Computed values

Crystal, Symmetry, Case, Method, Remark, Result
BiKSTe(11-20) surface, R3m, thickness t = 8.6 Å, HSE, -, electron affinity (EA) 2.52 eV
As2BaRuTa, I-4m2, "substitutional Sn impurity at the As site (Sn_As), 1 of 10 replaced", r²SCAN, -, a-axis lattice constant 3.983 Å; unit cell dimension c 14.33 Å; mean distance between the dopant and its 4 nearest neighbours 2.726 Å; change in average atomic volume 1.579 %
C2N3Zr5, I4/mmm, "neutral C vacancy (V_C), periodic cell with 50 atoms", r²SCAN, -, mean outward relaxation of the nearest neighbours around the defect 0.078 Å; maximum atomic displacement in the host lattice 0.109 Å
MnNi5, Cmmm, "(100) surface, 5.2 Å film", HSE, -, density of states N(E) averaged over approximately EF ± 0.2 eV 0.141 states/eV per atom; spin polarisation of the electronic states near the Fermi level 37.81 %; maximum local spin moment 4.245 μB
ordered Cd0.875Hg0.125S0.875Se0.125, Cm, "neutral Cd self-interstitial (Cd_i), 32-site supercell, all Δμ = 0 relative to the elemental phases", WC, doubtful: it includes the strain energy of another functional's geometry, E_form 0.83 eV
antiferrodistortive STO, -, "substitutional C impurity at the O site (C_O) (4-fold site), 1 of 24 replaced", r²SCAN, -, ΔE_sub 8.58 eV
HfPo(001) surface, Fm-3m, thickness t = 11.9 Å, PET-MAD-S 1.6 (machine-learned potential), -, surface formation energy -1.15 J/m^2
Cd2S7Zn5, R3m, "substitutional N impurity at the S site (N_S) (site 5 of 7), 1 of 21 replaced", r2SCAN+D4, "doubtful: the moment doesn't fit the electron count, so bands are partly filled on this k-mesh", total spin moment per cell 0.742 μB; maximum local spin moment 0.135 μB
As2NbRh, Pnma, "substitutional Ni impurity at the Rh site (Ni_Rh), 1 of 8 replaced", r2SCAN+rVV10, -, ΔE_sub 0.36 eV
Sc2Cu2Sn, Cmmm, "(110) surface, 3.9 Å film", SevenNet-0 (machine-learned potential), -, surface formation energy 1.31 J/m^2
Fe2Rb4S5, P-1, "neutral Fe vacancy (V_Fe) (site 2 of 2), 44-site supercell, all Δμ = 0 relative to the elemental phases", WC, not the ground state; doubtful: it includes the strain energy of another functional's geometry, E_form 1.71 eV
Ir4InSe8, F-43m, -, PET-MAD-S 1.6 (machine-learned potential), -, softest optical mode frequency at q = 0 (negative if unstable) 70.92 cm^-1
Ca2Pt2Sn, Immm, -, HSE, -, calculated electronic band gap 0.00 eV
OSSn, P213, -, vdW-DF3-opt1, -, mean atomic volume 15.8 A^3/atom
WMoAl2N4, P3m1, "P substituting for N (next to 4 Al), 1 in 16", GGA-PBEsol, -, ΔE_sub 4.91 eV
ordered GeS0.4Se0.4Te0.2(11-20) surface, R3m, thickness t = 5.9 Å, LDA, doubtful: it includes the strain energy of another functional's geometry, surface formation energy 0.50 J/m^2
GeO8Zr3, I-42m, "substitutional Si impurity at the O site (Si_O) (4-fold site), 1 of 16 replaced", HSE, -, calculated widest gap in the density of states around EF 1.806 eV; calculated occupied-unoccupied gap 1.806 eV
Cu5PdZn6(010) surface, Cmmm, thickness t = 5.7 Å, r²SCAN, -, density of states N(E) averaged over approximately EF ± 0.2 eV 0.330 states/eV per atom
Cu2GePd6, P-62m, -, r²SCAN, -, a-axis lattice constant 7.249 Å; unit cell dimension c 2.810 Å
Ga3N2P(10-10) surface, P31m, thickness t = 15.3 Å, GGA-PBEsol, -, surface formation energy 0.55 J/m^2
AuRhZr(110) surface, I4mm, thickness t = 12.1 Å, GGA-PBEsol, -, density of states N(E) averaged over approximately EF ± 0.2 eV 0.647 states/eV per atom
C2N3Ta4W, P3m1, -, HSE, -, density of states N(E) averaged over approximately EF ± 0.4 eV 0.222 states/eV per atom
Al5Mn(10-10) surface, P6322, thickness t = 12.4 Å, r²SCAN, doubtful, calculated electronic band gap 0.00 eV
Os2PuSi2(100) surface, I4/mmm, thickness t = 6.1 Å, LDA, -, magnetization M 1.05 μ_B/atom
IrMgP(010) surface, P21/c, thickness t = 10.3 Å, GGA-PBEsol, -, surface formation energy 1.54 J/m^2
AgCu2PS4, Pmn21, "Sn substituting for S (site 1 of 3), 1 in 16", r2SCAN0, doubtful, calculated widest gap in the density of states around EF 1.303 eV
SSe2Sr3, P-3m1, -, r²SCAN, -, formation energy -2.41 eV/atom
Ca7GeN2Sn2, Cmmm, "neutral Ca vacancy (V_Ca) (site 3 of 4), 24-site supercell, all Δμ = 0 relative to the elemental phases", HSE, doubtful: it includes the strain energy of another functional's geometry, E_form 3.51 eV
H4MnO2Cl2, C2/m, "neutral H vacancy, 36-atom cell", r²SCAN, not the ground state, mean outward relaxation of the nearest neighbours around the defect 0.113 Å; maximum atomic displacement in the host lattice 0.420 Å
titanium diselenide, -, "substitutional S impurity at the Se site (S_Se) in a sheet, 1 of 24 replaced", r²SCAN, -, calculated occupied-unoccupied gap 0.000 eV
YLuAu6, Pmm2, -, PET-OMat-S (machine-learned potential), -, bulk elastic modulus 106 GPa
CaFeO5Ta, C2/c, -, GGA-PBEsol, -, maximum local spin moment 3.804 μB; optical transition energy (median) 5.441 eV